Simulation summary

Mg3PAs [Pmm2], -3% biaxial strain in the (010) plane | DFT-PBEsol (remark: without LO-TO splitting) | highest zone-center phonon frequency: 385 cm⁻¹